Within r²SCAN on r²SCAN+rVV10 geometries, a surface Ir atom (bonded to 9 Ir, and to Cl and W of the adsorbate; 0.1 Å above the adsorbate-free surface's top heavy atom) beside the adsorbed product of the step WCl5 → WCl4* + Cl* on pristine Ir(111) (at a coverage of 0.98/nm²) (remark: the product may have lower forms) is found to have a ground-state Bader charge of Ir of -0.05 e and a Bader charge on core-ionised Ir, counting the hole's positive charge of -0.19 e. an extra Ir atom in amorphous HfO2 (charge 0, mean over cells) was studied in DFT (r2SCAN) (remark: a learned potential made the glass), where its QTAIM charge of Ir at the transition state of migration equals 0.06 e and its E_strain of the glass (transition state of migration) equals 2.07 eV. Within DFT (r2SCAN), an extra Ir atom in amorphous sp²-bonded BN (charge +1, mean over cells) (remark: the glass is a bond-switching model) is found to have a QTAIM charge of Ir at the transition state of migration of 0.24 e, a M_tot at the migration TS of 0.0 Bohr magnetons, a distance from Ir to its nearest atom at the transition state of migration of 2.02 Å and an E_strain of the glass (transition state of migration) of 0.06 eV.